{"compound": "InAsAl2P4", "space_group": "P3m1", "method": "GFN1-xTB (tight binding)", "single-crystal elastic constant C44 [GPa]": 27.51, "polycrystalline Poisson's ratio ν (Hill average)": 0.372, "polycrystalline P-wave velocity [km/s]": 5.207, "transverse elastic wave velocity in the polycrystal [km/s]": 2.350, "elastic Debye temperature θD [K]": 280.1}
{"compound": "ordered Cd0.5Hg0.5Se", "space_group": "#156", "method": "PBE+D3", "remark": "doubtful", "single-crystal elastic constant C44 [GPa]": 9.74, "polycrystalline Poisson's ratio ν (Hill average)": 0.393, "polycrystalline P-wave velocity [km/s]": 3.088, "transverse elastic wave velocity in the polycrystal [km/s]": 1.298, "elastic Debye temperature θD [K]": 141.8}
{"compound": "LiMgO2", "space_group": "#123", "system": "10 GPa", "method": "GGA-PBEsol", "single-crystal elastic constant C44 [GPa]": -37.30}
{"compound": "Cs2TaNbO6", "space_group": "#123", "method": "MACE-MPA-0+D3(BJ) (machine-learned potential)", "single-crystal elastic constant C44 [GPa]": 106.3, "polycrystalline Poisson's ratio ν (Hill average)": 0.235, "polycrystalline P-wave velocity [km/s]": 6.522, "transverse elastic wave velocity in the polycrystal [km/s]": 3.838, "elastic Debye temperature θD [K]": 522.8}
{"compound": "ordered Ge1.5Si1.5N4", "space_group": "#146", "method": "PET-OMat-S (machine-learned potential)", "single-crystal elastic constant C44 [GPa]": 109.4, "polycrystalline Poisson's ratio ν (Hill average)": 0.263, "calculated Vickers hardness (empirical relation) [GPa]": 18.48, "polycrystalline P-wave velocity [km/s]": 9.086, "transverse elastic wave velocity in the polycrystal [km/s]": 5.157, "elastic Debye temperature θD [K]": 775.2}
{"compound": "ordered W0.5Mo0.5O3", "space_group": "#191", "method": "PET-OMat-S (machine-learned potential)", "single-crystal elastic constant C44 [GPa]": 57.28, "polycrystalline Poisson's ratio ν (Hill average)": 0.231, "polycrystalline P-wave velocity [km/s]": 7.732, "transverse elastic wave velocity in the polycrystal [km/s]": 4.574, "elastic Debye temperature θD [K]": 606.1}
{"compound": "Pd", "space_group": "#225", "method": "GGA-PBEsol", "single-crystal elastic constant C44 [GPa]": 76.54, "expt.": "C44 = 71.37 GPa (single crystal, 293 K, ultrasonic)"}
{"compound": "ScAl3O6", "space_group": "#148", "method": "SevenNet-l3i5 (machine-learned potential)", "single-crystal elastic constant C44 [GPa]": 74.26, "polycrystalline Poisson's ratio ν (Hill average)": 0.249, "polycrystalline P-wave velocity [km/s]": 9.313, "transverse elastic wave velocity in the polycrystal [km/s]": 5.387, "elastic Debye temperature θD [K]": 824.4}
{"compound": "Li6SnWS8", "space_group": "P-42m", "system": "on the lattice of Li6GeWS8", "method": "GGA-PBE", "single-crystal elastic constant C44 [GPa]": 1.39}
{"compound": "NiSi2", "space_group": "#225", "method": "r²SCAN+rVV10", "single-crystal elastic constant C44 [GPa]": 88.54}
{"compound": "NbSiC2", "space_group": "#156", "method": "PET-MAD-S 1.6 (machine-learned potential)", "single-crystal elastic constant C44 [GPa]": 72.46, "polycrystalline Poisson's ratio ν (Hill average)": 0.277, "polycrystalline P-wave velocity [km/s]": 8.317, "transverse elastic wave velocity in the polycrystal [km/s]": 4.622, "elastic Debye temperature θD [K]": 665.1}
{"compound": "NbMoGa10", "space_group": "R-3", "method": "SevenNet-0 (machine-learned potential)", "single-crystal elastic constant C44 [GPa]": 17.55, "polycrystalline Poisson's ratio ν (Hill average)": 0.438, "polycrystalline P-wave velocity [km/s]": 3.686, "transverse elastic wave velocity in the polycrystal [km/s]": 1.221, "elastic Debye temperature θD [K]": 162.5}